Simulation summary

According to optB88-vdW//rev-vdW-DF2, the reaction Ru(cyclo[CH2CHCHCHCHCH])(cymene)* → Ru(cymene)* + cyclo[CH2CHCHCHCHCH]* on Ru(10-11) (cymene: p-cymene) (remark: the same calculation in rev-vdW-DF2 missed its lab check; an adsorbate's ring lies on the surface, and has nearly left its metal; only an estimate, as no saddle converged) has an activation energy from the adsorbed reactant of 0.07 eV.
According to optB88-vdW//rev-vdW-DF2, the reaction MoH2Cp2* → MoHCp2* + H* on Mo(321) precovered with 1.8 (Cp) per nm² (1.67 nm² cell) (remark: the same calculation in rev-vdW-DF2 missed its lab check on clean surfaces' barriers; an adsorbate's ring lies on the surface, and has nearly left its metal; an adsorbed state may be short-lived; it may split as it lands) has an activation energy from the adsorbed reactant of 0.02 eV.